Simulation summary

Compound; Space group; Case; Functional; Remark; Result
w-aluminum nitride; -; pair made of a nitrogen monovacancy and scandium incorporated on the aluminum sublattice, charge state -2, total spin 1/2, approximate point group C1; HSE06; -; "sum of Al atomic spin populations 0.44 electrons; sum of N atomic spin populations 0.20 electrons; sum of Sc atomic spin populations 0.36 electrons"
amorphous In-Ga-O with In:Ga = 1:5; -; "Ga atom (bonded to 5 O; 3.74 Å from the defect) at interstitial H (charge -1; as H on metal; nearest metals Ga at 1.7 Å, In at 1.8 Å, Ga at 2.3 Å, In at 2.8 Å and Ga at 3.6 Å)"; r²SCAN; "such values missed their lab check; a learned potential made the glass; usually not the lowest form at this charge"; "⁷¹Ga C_Q 19.6 MHz; electric field gradient asymmetry parameter 0.82"
Al; Fm-3m; Ti-H pair (Ti on Al's site and interstitial H), 108-site supercell, 4.32 Å apart, sharing 1 host neighbour, H beside 4 Al; RPBE on rescaled r²SCAN geometries; "not checked against measurements; may not be converged with the k-mesh"; E_bind (> 0 attractive, < 0 repulsive) -0.018 eV
solid Zr(C11H20N3)(iPr-guan)(NMe2)2 (C11H20N3 has SMILES CC(C)(C)n1ccn(C(C)(C)C)c1=[N-]); -; molecular crystal, space group P212121, 4 formula units per primitive cell, hypothetical packing copied from the Ti analogue; r²SCAN-D4//rev-vdW-DF2; the same calculation in rev-vdW-DF2 missed its lab check on differences between like compounds; "vibrationless sublimation energy Δ_subE at 0 K 128.7 kJ/mol; heat of sublimation at 298 K (approximated as static energy − 2RT) 123.7 kJ/mol; change in D4 dispersion energy on sublimation (static, gas minus crystal) 94.3 kJ/mol"